First-principles data

r2SCAN gives NbGaAl2 (I4/mmm, No. 139) a volume of 15.8 Å³/atom.
r2SCAN gives Li2NiSn2 (I4/mmm, No. 139) a volume of 16.8 Å³/atom.
r2SCAN gives BePdF4 (I-4, No. 82) a volume of 12.2 Å³/atom.
r2SCAN gives LiAsF6 (R-3, No. 148) a volume of 11.5 Å³/atom.
r2SCAN+rVV10 predicts that SrNi3Ge2 (P63/mmc) has a volume of 16.4 Å³/atom.
r2SCAN predicts that LiTaRu2 (Fm-3m) has a volume of 14.0 Å³/atom.
r2SCAN gives K2PtC2 (P-3m1, No. 164) a volume of 23.7 Å³/atom.
r2SCAN+rVV10 predicts that SCl4 (P2/c, No. 13) has a volume of 25.3 Å³/atom.